First-principles data

| compound | symmetry | case | theory | remark | result |
|---|---|---|---|---|---|
| low-density a-InGaZnO$_4$ (ρ = 4.75 g/cm³) | - | Zn atom (bonded to 4 O at 1.89 to 2.14 Å), defect-free, quenched sample 8 | r²SCAN with semicore states | such values missed their lab check; a learned potential made the glass | electric quadrupole interaction constant C_Q(⁶⁷Zn) 31.8 MHz |
| alpha-cristobalite SiO$_2$ (101) surface carrying 4.9 × 10¹⁴ single silanols/cm² | - | band of the symmetric N-H stretch of NH2 bonded to Hf and N (one mode per cell) at the reacting site after the step O-HfCl3* + N2H4 → O-HfCl2(NHNH2)* + HCl (earlier: HfCl4 binds at O-H and loses Cl as HCl), 1.6 nm² cell | GGA-PBEsol | such values missed their lab check in r2SCAN+rVV10; the product may have lower forms | harmonic vibrational wavenumber ν̃ 3342 cm-1 |
| CH$_3$CO* → CH$_3$C* + O* on Mo(111) | - | - | harmonic transition-state theory on RPBE//rev-vdW-DF2 | - | log10 of the forward rate coefficient in s⁻¹ at 200 °C 6.7; log10 of the forward rate coefficient in s⁻¹ at 300 °C 7.8; log10 of the forward rate coefficient in s⁻¹ at 400 °C 8.6; log10 k$_b$ (s⁻¹ per site, unit coverages) at 300 °C -0.6 |
| C(CH$_2$CH$_3$)CH$_2$CH$_2$CHCH ring adsorbed on Ru(10-11) | - | - | r²SCAN+rVV10//rev-vdW-DF2 | the same calculation in rev-vdW-DF2 missed its lab check | formation energy with CH$_4$(g) and H$_2$(g) as reference states 4.62 eV |
| free-standing (110) slab of tetragonal (P42/nmc) HfO$_2$ with 6 cation layers | - | indexed on a 3.6 × 3.6 × 5.2 Å cell, with 2 × (O added as a peroxide) on each face per 26 Å² cell | r²SCAN+rVV10 | not checked against measurements | average bond distance in metal layer 1 counting inward from the surface (mean of top and bottom) 2.226 Å; average bond distance in metal layer 2 counting inward from the surface (mean of top and bottom) 2.137 Å; average bond distance in metal layer 3 counting inward from the surface (mean of top and bottom) 2.146 Å |
| Si(111), with one F on each top Si atom | - | etch step (*Si)3Si• + BCl3(g) → (*Si)3SiCl + BCl2(g) (the dangling bond taking Cl from BCl3), 1.15 nm² cell | r²SCAN+rVV10 | this method missed its lab check on barriers; semilocal DFT tends to lower or remove radicals' barriers | E(TS) − E(adsorbed state) 1.03 eV; transition-state energy relative to the separated reactants 0.73 eV; E$_{TS}$ − E$_{products}$(ads) 0.08 eV; overall barrier height with desorption, max(E$_j$ − E$_i$) for state j after state i 1.15 eV |
| F + Ge system (two neutral atoms in free space) | - | lowest electronic state found, spin-unrestricted | scalar-relativistic Hartree-Fock | unlike r2SCAN's | excess of α over β electrons at an interatomic distance of 0.2 Å 3; excess of α over β electrons at an interatomic distance of 0.25 Å 3; excess of α over β electrons at an interatomic distance of 0.45 Å 3 |
| zirconia | Pca2$_1$, orthorhombic | In substitutional on Zr, in the growth that favours it most, with chemical potentials relative to the elements of -2.98 eV for In and -8.99 eV for Zr | r²SCAN with HSE06 band edges + a polaron self-interaction correction | not checked against measurements | defect formation energy at the valence band maximum (q = 0) 2.02 eV |